Computed values

Q: What does HSE06 + Boltzmann transport with a constant mean free path give for NbBe3 [R-3m] (r2SCAN structure) (remark: the same calculation in r2SCAN missed its lab check)?
A: The low-field Hall coefficient R_0 for H ∥ a at T = 295 K is -3.28 ×10⁻¹⁰ m³/C, the ordinary part of the weak-field Hall coefficient at 295 K for H//c (R_H < 0 if electron-like) is -3.25 ×10⁻¹⁰ m³/C and the low-field ordinary Hall constant at 295 K, averaged over field directions (positive if hole-like) is -3.27 ×10⁻¹⁰ m³/C.